Crystal  System  Theory  Remark  Result
H-covered GaN(0001)-(2×2) surface with N adatoms  reaction H(g) + H* → H2(g) (abstraction by a radical) at a surface N adatom, cell cross-section 1.05 nm² parallel to the surface  r²SCAN+rVV10  this method missed its lab check on barriers  activation barrier (from the adsorbed state) 0.31 eV; transition-state energy (relative to the separated reactants) 0.27 eV; reverse barrier (from the adsorbed products) 0.14 eV; overall barrier (largest rise from any state to a later one, desorption included) 0.31 eV
gaseous HfO  name: hafnium monoxide  r²SCAN-D4//ωB97X-D3(BJ)  -  adiabatic ionization energy 7.59 eV
clean Rh(111)  reaction OMe* + H* → MeOH (ligand's removal by adsorbed hydrogen; following MeOH → OMe* + H*), cell cross-section 0.99 nm² parallel to the surface  r²SCAN+rVV10  not checked against measurements; r2SCAN+rVV10's magnetism here may be an artefact  reaction energy (to the separated products) 1.02 eV; reaction energy (to the adsorbed products, before desorption) 0.21 eV; desorption energy of the gaseous product 0.81 eV
gas-phase reaction GaH2(iPr) → GaH + C3H8  -  PBE0-D3(BJ)  -  magnitude of the transition state's imaginary frequency 763 cm-1; Ga-H distance in the transition state (breaking bond) 1.552 Å; Ga-C distance in the transition state (breaking bond) 2.434 Å; C-H distance in the transition state (forming bond) 1.983 Å
NHNH* → 2 NH* on Ru(10-11)  -  harmonic transition-state theory on RPBE//rev-vdW-DF2  -  log10 of the forward rate constant in s⁻¹ (200 °C) 7.5; log10 of the forward rate constant in s⁻¹ (300 °C) 8.5; log10 of the forward rate constant in s⁻¹ (400 °C) 9.3; log10 of the backward rate constant in s⁻¹ (300 °C, per site at unit coverages) -7.0; log10 of the reaction probability per collision from the gas (300 °C) 0.0
a-SiO2 (4.1 Si-CH3/nm²)  C atom (in a molecule with no bond to the surface; bonded to H, C and N; 0.6 Å below the adsorbate-free surface's top heavy atom) of intact adsorbed imidazole, surface coverage 0.69 nm⁻²  HSE06 ΔSCF on r²SCAN+rVV10 geometries  not checked against measurements; one small patch, and a learned potential made the glass  core-level C 1s binding-energy shift (relative to C bonded to H, C and N in gaseous imidazole, 1.37 and 1.37 Å from its heavy neighbours) -1.31 eV
gaseous SiMe3(Me-amd)  name: (N,N'-dimethylacetamidinato)trimethylsilane  ωB97M-V//ωB97X-D3(BJ)  -  N 2p share of the orbital emptied by vertical ionization 80 %; H 1s share of the orbital emptied by vertical ionization 10 %; C 2p share of the orbital emptied by vertical ionization 8 %; root-mean-square radius of the orbital emptied by vertical ionization 1.9 Å
bare alpha-Al2O3 (0001)  surface Al atom (bonded to 3 O, and to Cl of the adsorbate; 0.5 Å above the adsorbate-free surface's top heavy atom) beside reacted Si2Cl6 (split into Cl5Si2 (on Al and O) and Cl (on Al)), surface coverage 0.73 nm⁻²  HSE06 ΔSCF on r²SCAN+rVV10 geometries  its lab check passed, but had no case like this; other products may be lower  core-level Al 2p3/2 binding-energy shift (relative to the substrate's own line) 0.16 eV